Calculated properties

crystal, symmetry, system, functional, remark, result
cubic PbCdMg2, F-43m, -, LAK, doubtful, average Fermi velocity 9.091 10⁵ m/s
rhombohedral ordered Mg0.5Cd0.5Ga0.5Al1.5O4, R3m, -, PBEsol, -, hole effective mass (harmonic mean over directions) 1.206 m_e
BaSrHf2O6, R3m, on the lattice of BaSrTi2O6, PBE, -, average nearest-neighbor distance ⟨dNN⟩ 2.172 Å; mean bond length between the Hf site and its 3 nearest neighbours 2.007 Å
orthorhombic Ge2CSe6, C222, -, PBE, -, volume per atom 31.0 Å3/atom
beta-quartz germania, P6222, -, r2SCAN, doubtful, relative energy vs. the Fd-3m polymorph -59.75 meV per atom
Ba2PVO6, P4/mmm, -, PET-OMat-S (machine-learned potential), -, B0 120 GPa
tetragonal Zr2NbCN2, I4mm, -, MACE-MPA-0 (machine-learned potential), -, shear modulus (VRH average) 134.7 GPa; isotropic Young's modulus in the Voigt–Reuss–Hill (VRH) scheme 345.3 GPa; second-order elastic constant C11 449.5 GPa; second-order elastic constant C12 216.4 GPa; second-order elastic constant C13 131.9 GPa; second-order elastic constant C33 515.3 GPa
Li3OCl, Pm-3m, -, PBE0, -, theoretical min. direct gap 7.244 eV
rutile SnO2, P42/mnm, "+2.4% biaxial strain in the (110) plane, other dimensions held", SevenNet-l3i5 (machine-learned potential), -, strain energy 20.23 meV per atom; average in-plane stress (tensile positive) 10.10 GPa
monoclinic Nb6C5, -, -2.4% equibiaxial strain in (001), PBEsol, -, first-shell C bond distance (max.) 2.221 Å; ε⊥ (normal to the (001) plane) 1.690 %
orthorhombic ordered Ga0.5Al0.5N, Pmn21, -, HSE06@PBE, -, theoretical min. direct gap 4.283 eV
orthorhombic PtCo2RuSi8, Pmmm, -, PBE, -, electronic density of states near the Fermi level (within about 0.4 eV) 0.335 states/eV per atom